[r2SCAN-D4//ωB97X-D3(BJ)] ionizing electron–TeO2(OH) collision producing TeO2 + OH⁺ + 2e in the gas phase (remark: not checked against measurements): thermodynamic energy threshold E_thr at 0 K = 14.60 eV
[r2SCAN on HSE06 geometries] o-HfO2 (Pca2_1, #29), oxygen–hafnium divacancy (VO–VHf), charge -1, spin 1/2, on the O site with 3 Hf at a mean 2.10 Å, about C1 symmetry, nucleus: Hf with 8 O at 2.05 to 2.71 Å, 2.71 Å from the atom with the most spin (remark: this charge is never the stable one; the electron may be partly the host's own; the isotropic part lacks core polarization): A_iso(¹⁷⁷Hf) = -7.31 MHz, ¹⁷⁷Hf anisotropic hyperfine parameter b (A∥ = a + 2b) = -0.35 MHz